a single Mo adatom on a 1-ML pseudomorphic Ir overlayer on Cu(111) was studied in RPBE (remark: not checked against measurements; the added element's arrangement is assumed), where its hopping diffusion barrier in the easiest direction equals 0.512 eV.
Within harmonic transition-state theory on RPBE//rev-vdW-DF2, the reaction ScBr* → Sc* + Br* on Al/Sc-terminated Al3Sc(111) precovered with 12.1 N per nm² (periodic surface cell of 1.16 square nanometres) (remark: the surface itself rearranges; the layer rearranges into a higher form than its reference, and a lower one may exist; the layer has a lower arrangement that the search missed; the barrier may be too high, as the path starts above the reactants' lowest state; the saddle has no imaginary mode on a rigid slab; may include a further rebuilding of the surface) is found to have a log10 of the forward rate constant in s⁻¹ (200 °C) of 0.2, a log10 of the forward rate constant in s⁻¹ (300 °C) of 2.3 and a log10 of the forward rate constant in s⁻¹ (400 °C) of 3.8.
Within LC-ωPBE-D3(BJ)/SMD//B3LYP-D4 with no outer waters, the aqueous conversion of [TaO(NH3)(OH)3(H2O)] (distorted octahedral, singlet) to [Ta(NH3)(OH)5] (octahedral, singlet) (balanced by liquid water) (remark: not checked against measurements) is found to have a standard Gibbs energy change at 25 °C of -9.7 kJ/mol.
Within LAK on r²SCAN geometries, an O atom (bonded to 1 In and 2 Ga at 1.81 to 2.34 Å) in amorphous In-Ga oxide (In:Ga = 1:1) (defect-free, quenched sample 4) (remark: such values missed their lab check; a learned potential made the glass) is found to have a quadrupole coupling C_Q of ¹⁷O of 5.37 MHz.
a pair of neutral Ge and Re atoms in vacuum (collision treated classically, repulsive wall only, lowest state found, as a function of relative translational energy) was studied in scalar-relativistic MP2 (remark: not checked against measurements; less sure, as one determinant describes the pair poorly), where its momentum-transfer cross section (at 100 eV) equals 4.59 Å².
Within scalar-relativistic Hartree-Fock, a pair of neutral Be and Zr atoms in vacuum (lowest potential curve found, separated-atom asymptote set to zero) (remark: not checked against measurements) is found to have an interaction energy (0.35 Å apart) of 1000.6 eV, an interaction energy (0.4 Å apart) of 713.2 eV, an interaction energy (0.45 Å apart) of 518.4 eV, an interaction energy (0.5 Å apart) of 385.1 eV, an interaction energy (0.6 Å apart) of 226.1 eV and an interaction energy (0.7 Å apart) of 141.0 eV.
the reaction Co(Me-amd)2(g) + Si2H6(g) → CoSi2(s) + HMe-amd(g) + CH3NCNCH3(g) + 1/2 C2H4(g) + 3 H2(g) (HMe-amd: N,N'-dimethylacetamidine, Me-amd: N,N'-dimethylacetamidinate) was studied in ωB97M-V with measured sublimation enthalpies and rev-vdW-DF2's formation energy of the solid (remark: this method missed its lab check), where its reaction enthalpy at 298 K equals -1.40 eV.
Within LC-ωPBE-D3(BJ)/SMD//B3LYP-D4, the aqueous cleavage of the Al-O bond of AlF2(H2O)-OAl(OH)2(H2O) (a cluster model of Al2O3) by HCl (3 further explicit waters, etchant at 1 mol/L, its parts already together, a path on which the metal first binds the new group) (remark: this method missed its lab check; the change with temperature is unreliable; the metal has fewer neighbors than in many solids, so may react far more easily than its film; the metal may hold too few waters; ωB97M-V's barriers on metals are below measured ones; forms with a further bridge, which can be much lower, were left out) is found to have a log10 of the Eyring rate per bond in s⁻¹ (80 °C, 1 mol/L of preassociated etchant) of 6.1.
1/2[1-10](111) slip in cubic InAs (space group F-43m) (shuffle set, 2% biaxial compressive strain in the slip plane) was studied in r2SCAN, where its slip vector length equals 4.233 Å.
Within HSE06, Re_Si in beta-Si3N4 (remark: a further charge may be stable) is found to have a highest stable charge of 2 e.
Within r²SCAN ΔSCF on r²SCAN+rVV10 geometries, a C atom (bonded to 3 H and C; one of 6 alike) of intact adsorbed La(iPrCp)3 on α-cristobalite SiO2 (101) with silanol number αOH = 4.9 nm⁻² (single silanols) (at a coverage of 0.61/nm²) (remark: its lab check passed, but had no case like this) is found to have a core-level C 1s binding energy (from the vacuum level of the adsorbate-free surface, calibrated to one measured line) of 289.76 eV.
the 180° domain wall parallel to (31-40) in AlN (wurtzite, P6_3mc) (kinked IDB*, kink spacing 3½ cells, migrating by kink motion) was studied in LDA on r²SCAN+rVV10 geometries (remark: not checked against measurements), where its wall energy equals 295.9 mJ/m² and its barrier for the whole wall to move one step equals 141.8 mJ/m².
Within r2SCAN, an O atom (bonded to 3 In and 1 Zn at 2.12 to 2.18 Å) in low-density amorphous InGaZnO4 (5.53 g/cm³) (sample 6, generated by quenching, no defect introduced) (remark: such values missed their lab check; a learned potential made the glass) is found to have a quadrupole coupling C_Q of ¹⁷O of 2.54 MHz and a field-gradient asymmetry η of 0.23.
Within optB88-vdW//rev-vdW-DF2, the elementary step SiH* → H* + Si* on C54-TiSi2(111) with Si termination (remark: not checked against measurements; the surface itself rearranges) is found to have a reaction energy (each species adsorbed separately) of -0.10 eV.
Within rev-vdW-DF2//r²SCAN+rVV10, the reaction [C4H7O]* + MoCl5 → Cl* + [C4H7O]MoCl4* at a full inhibitor layer of butanal (bound by butanal → C4H7O* + ½ H2; 5.9 per nm²), less one molecule per cell, on Mo (110), bare (1.54 nm² periodic slab model) (remark: not checked against measurements) is found to have a reaction energy (from the separated reactants to the adsorbed products) of -1.40 eV.
CoTe2 (space group P-3m1) (r2SCAN structure) was studied in PBEsol (remark: without dispersion, so weakly bound layers or chains may lie too far apart), where its product ρλ of resistivity and mean free path (constant mean free path, along a) equals 12.4 ×10⁻¹⁶ Ω m², its product ρλ of resistivity and mean free path (constant mean free path, along c) equals 30.8 ×10⁻¹⁶ Ω m² and its product ρλ of resistivity and mean free path (constant mean free path, from the conductivity's mean over directions) equals 15.5 ×10⁻¹⁶ Ω m².